GGA-PBEsol predicts that MoWO5 (Amm2, orthorhombic) has a density of states within about 0.2 eV of the Fermi level of 0.316 states/eV per atom, a shear modulus (Hill average) of 90.25 GPa, a Young's modulus (Hill average) of 240.2 GPa, a Poisson's ratio (Hill average) of 0.331, a longitudinal speed of sound in a polycrystal of 7.381 km/s and a transverse speed of sound in a polycrystal of 3.714 km/s.
SCAN+rVV10 predicts that ZrTaSe2Te2 (P3m1, trigonal) (same cell size and shape as ZrPtSe2Te2) has a density of states within about 0.2 eV of the Fermi level of 0.534 states/eV per atom.
r²SCAN predicts that ScPtPd2 (P4/mmm, tetragonal) (at 10 GPa) has a density of states within about 0.2 eV of the Fermi level of 0.652 states/eV per atom and a mean Fermi velocity of 4.014 10⁵ m/s.
HSE predicts that MnCo (Pmma, orthorhombic) has a density of states within about 0.2 eV of the Fermi level of 0.432 states/eV per atom and a mean Fermi velocity of 5.743 10⁵ m/s.
GGA-PBEsol gives TiIrCoAl (F-43m) (at 16 GPa) (remark: doubtful: the average over energy may be far from the value at the Fermi level itself, and can even change the other way) a density of states within about 0.2 eV of the Fermi level of 0.426 states/eV per atom and a spin polarisation near the Fermi level of 51.33 %.
r2SCAN+D3(BJ) gives Zr2SSeTe2 (P3m1) a density of states within about 0.2 eV of the Fermi level of 0.126 states/eV per atom.
DFT-LDA gives Mo4MgGeC2 (P-6m2) a density of states within about 0.2 eV of the Fermi level of 0.493 states/eV per atom.
r²SCAN gives Pt3GeSi2 (C222, orthorhombic) (same cell size and shape as Pt3PdSi2) a density of states within about 0.2 eV of the Fermi level of 0.321 states/eV per atom.
HSE gives CrB-type zirconium monosilicide a density of states within about 0.2 eV of the Fermi level of 0.232 states/eV per atom and a mean Fermi velocity of 5.753 10⁵ m/s.
HSE predicts that HfZrMoNi (P4mm) has a density of states within about 0.2 eV of the Fermi level of 0.626 states/eV per atom and a mean Fermi velocity of 4.207 10⁵ m/s.
DFT-LDA predicts that SrCo2In2 (I4/mmm, tetragonal) has a density of states within about 0.2 eV of the Fermi level of 0.853 states/eV per atom.
r²SCAN predicts that Ca2Ag2Al (Immm) has a density of states within about 0.2 eV of the Fermi level of 0.413 states/eV per atom.
DFT-LDA predicts that TiMoRu2 (Cmcm) (on the lattice of TiTaRu2) has a density of states within about 0.2 eV of the Fermi level of 1.032 states/eV per atom.
HSE predicts that PtRh3 (Pmm2, orthorhombic) (same cell size and shape as PtAu3) has a density of states within about 0.2 eV of the Fermi level of 1.040 states/eV per atom and a mean Fermi velocity of 5.728 10⁵ m/s.
r²SCAN gives TaRu5Al4 (P4/mmm, tetragonal) a density of states within about 0.2 eV of the Fermi level of 0.564 states/eV per atom.
DFT-LDA predicts that SrCu2 (Fd-3m) has a density of states within about 0.2 eV of the Fermi level of 0.650 states/eV per atom.
SOGGA11 predicts that TiGe2 (I4/mmm) has a density of states within about 0.2 eV of the Fermi level of 1.002 states/eV per atom and a mean Fermi velocity of 4.002 10⁵ m/s.
r2SCAN+SOC gives Sc4Cu3 (R-3m) (on the lattice of Sc4Ir3) a density of states within about 0.2 eV of the Fermi level of 0.810 states/eV per atom.
GGA-PBEsol gives Ge2Sb2O (Cmc2_1, orthorhombic) a density of states within about 0.2 eV of the Fermi level of 0.180 states/eV per atom.
SCAN gives LaPd2Al3 (P6/mmm, hexagonal) a density of states within about 0.2 eV of the Fermi level of 0.451 states/eV per atom.
r²SCAN gives RuCu3 (I4/mmm, tetragonal) a density of states within about 0.2 eV of the Fermi level of 1.131 states/eV per atom, a mean Fermi velocity of 1.685 10⁵ m/s, a Drude plasma energy (mean over directions) of 3.097 eV, a Drude plasma energy (in the basal plane) of 2.894 eV, a Drude plasma energy (along c) of 3.467 eV and a resistivity times mean free path, ρλ (mean over directions) of 11.29 10⁻¹⁶ Ω m².
rev-vdW-DF2+U+SOC gives LuAuF6 (R-3, rhombohedral) (same cell size and shape as YAuF6) a density of states within about 0.2 eV of the Fermi level of 0.807 states/eV per atom.
AM05 predicts that Ba2CaAu (P4/mmm, tetragonal) has a density of states within about 0.2 eV of the Fermi level of 1.062 states/eV per atom and a mean Fermi velocity of 3.139 10⁵ m/s.
rev-vdW-DF2 predicts that 1T-tantalum disulfide has a density of states within about 0.2 eV of the Fermi level of 0.498 states/eV per atom and a mean Fermi velocity of 5.285 10⁵ m/s.
MS2 predicts that LaYGa2Al2 (P-3m1) has a density of states within about 0.2 eV of the Fermi level of 0.629 states/eV per atom.
MGGAC predicts that Hf2Ti2C (P-3m1, trigonal) (same cell size and shape as Hf2Ti2O) has a density of states within about 0.2 eV of the Fermi level of 0.549 states/eV per atom.
HSE gives AuGa5 (P-62m, hexagonal) (remark: doubtful: it relaxed to a cell whose proportions differ from the given one's by over 8%) a density of states within about 0.2 eV of the Fermi level of 0.323 states/eV per atom.
PBEsol+SOC gives Ta3In (Pm-3n, cubic) a density of states within about 0.2 eV of the Fermi level of 1.503 states/eV per atom.
HSE03+SOC predicts that eta-AuSn4 (Ccce, orthorhombic) ((001) in-plane biaxial strain of +0.8%) has a density of states within about 0.2 eV of the Fermi level of 0.412 states/eV per atom, an energy relative to the unstrained cell of 1.126 meV/atom and a mean in-plane stress, positive in tension of 0.784 GPa.
WC gives Mo3Ru2Ni (P-6m2, hexagonal) a density of states within about 0.2 eV of the Fermi level of 0.867 states/eV per atom.
r2SCAN+SOC predicts that FeCoNi2 (P4/mmm, tetragonal) ((001) in-plane biaxial strain of -2%) has a density of states within about 0.2 eV of the Fermi level of 0.528 states/eV per atom, a largest spin moment on one atom of 2.972 μB and a largest orbital moment on one atom, in size of 0.065 μB.
GGA-PBEsol gives Cs2AuCdI (P4/nmm, tetragonal) (at 8 GPa) a density of states within about 0.2 eV of the Fermi level of 0.182 states/eV per atom.